First-principles data

GaAl2B2As5 (R3m), on the lattice of InAl2B2As5 by DFT-PBEsol → calculated band gap 0.17 eV
Ga3VO7 (R3m, #160) by hybrid DFT (HSE06) → calculated band gap 5.12 eV
SrCu2O2 (I41/amd, #141), (001)-plane biaxial strain: -1% by AM05 → calculated band gap 1.77 eV [measured: unstrained SrCu2O2 (tetragonal, I41/amd): optical gap 3.3 eV (direct, approximate)]
WIrO4 (Cmmm, #65), +1% (100) biaxial strain, out-of-plane dimension fixed by DFT (r2SCAN) → calculated band gap 0.00 eV
Cs2KRbMg2Cd2Sb4 (Fmm2), +2.4% uniaxial strain along [100] by hybrid DFT (HSE06) → calculated band gap 0.73 eV
Ti8Co7Ir (I4/mmm), at 16 GPa by PBEsol+DMFT → calculated band gap 0.00 eV
Mn3Al5 (Cmmm, #65), (001)-plane biaxial strain: -0.75% by PBEsol+DMFT → calculated band gap 0.00 eV
Au4In3Sb (P2/c) by DFT (r2SCAN) → calculated band gap 0.00 eV
Sn6H18F2N2Pd (C2/m, #12), under 3 GPa by r2SCAN+SOC → calculated band gap 1.87 eV
Sc3As2Bi (P63/mmc) by hybrid DFT (HSE06) → calculated band gap 0.00 eV
LuCuBi2 (P4/nmm, #129), lattice parameters set to LuCuSb2 values by hybrid DFT (HSE06) → calculated band gap 0.00 eV
Cd3PCl3 (Pm, #6) by DD-PBE0 → calculated band gap 2.88 eV [measured: Cd3PCl3 (phase not stated): optical gap 2.7 eV (UV-visible absorption)]
9R-barium metasilicate, (0001)-plane biaxial strain: +0.75% by HSE03 → calculated band gap 4.90 eV
Tl8Al (I4/mmm, #139), lattice parameters set to In8Al values by mBEEF → calculated band gap 0.00 eV
Cs2KAgF6 (Fm-3m) by DFT (r2SCAN) → calculated band gap 0.00 eV
Pb2ZrO4 (I4/mmm, #139), lattice parameters set to Ba2ZrO4 values by MS1 → calculated band gap 1.96 eV